| formula | case | method | remark | Co 2p3/2 binding energy shift relative to the substrate peak [eV] | Co 2p3/2 initial-state shift vs. the substrate line [eV] | final-state (screening) contribution to the Co 2p3/2 binding energy shift from the substrate line [eV] |
|---|---|---|---|---|---|---|
| clean (0001) surface of cobalt | surface Co atom (bonded to 9 Co, and to F of the adsorbate; 0.2 Å above the adsorbate-free surface's top heavy atom; one of 6 alike) beside reacted MoF6 (split into F5Mo (on Co) and F (on Co)), adsorbate coverage of 1.19 per nm² | r2SCAN ΔSCF on r2SCAN+rVV10 geometries | its lab check passed, but had no case like this; other products may be lower; about the mean of a spin-split line | -0.18 | -0.15 | -0.03 |